Mg (space group R-3m, rhombohedral) by r²SCAN => resistivity times mean free path along worst axis 11.1 ×10⁻¹⁶ Ω m²
SeSiTe2Y4 (space group P2/m, monoclinic) by r²SCAN+rVV10 => resistivity times mean free path along worst axis 36.1 ×10⁻¹⁶ Ω m²
As2RhY2 (space group P63/mmc, hexagonal) by r²SCAN => resistivity times mean free path along worst axis 436 ×10⁻¹⁶ Ω m²
Ge4InPt3Sr2 (space group P-4m2, tetragonal) by r²SCAN => resistivity times mean free path along worst axis 24.4 ×10⁻¹⁶ Ω m²